Calculated properties

| Compound | System | Theory | Remark | Total ionisation cross section σ_ion for 100 eV electrons [Å²] | Total ionisation cross section σ_ion for 200 eV electrons [Å²] | Total ionisation cross section σ_ion for 500 eV electrons [Å²] | Total ionisation cross section σ_ion for 1000 eV electrons [Å²] |
|---|---|---|---|---|---|---|---|
| gaseous SF3 | name: sulfur trifluoride | binary-encounter-Bethe (BEB) theory on G0W0 levels//ωB97X-D3(BJ) | not checked against measurements | 6.52 | 5.90 | 3.85 | 2.44 |